## MgNi₄P₂ [R3̄m, rhombohedral]
DFT (r2SCAN) results
reflectance (λ = 450 nm): 53 %
reflectance (λ = 550 nm): 53 %
reflectance (λ = 633 nm): 50 %
reflectance (λ = 650 nm): 49 %

## Ir₃Mg₂Si [R3̄m, rhombohedral]
DFT (r2SCAN) results
Ir 5d partial density of states at the Fermi level per eV per Ir atom: 1.06
Si 3p partial density of states at the Fermi level per eV per Si atom: 0.27

## FeGeNiRu [F4̄3m, cubic]
DFT (r2SCAN) results
atomic volume: 13 A^3/atom

## As₂Ca₃P [P6̄2m, hexagonal]
r²SCAN+rVV10 results
ab-plane hole mass: 0.63 m₀
mh* (∥ c): 0.38 m₀